the (010) MoTi surface [Cmmm, No. 65] (9.2 Å thick film) was studied in LDA, where its near-Fermi-level density of states (DOS, window half-width ≈ 0.2 eV) equals 1.120 states/eV per atom. The (010) facet of titanium monosilicide (TiSi) [Cmmm, No. 65] (10.5 Å thick film) was studied in PBE, where its near-Fermi-level density of states (DOS, window half-width ≈ 0.2 eV) equals 0.721 states/eV per atom. the (110) CoMnTi₂ surface [P4/mmm, No. 123] (4.2 Å thick film) was studied in PBEsol (remark: doubtful), where its near-Fermi-level density of states (DOS, window half-width ≈ 0.2 eV) equals 1.474 states/eV per atom. Within PBE, the (100) W₂NbCN₂ surface [C2, No. 5] (9.1 Å thick film) is found to have a near-Fermi-level density of states (DOS, window half-width ≈ 0.2 eV) of 0.375 states/eV per atom.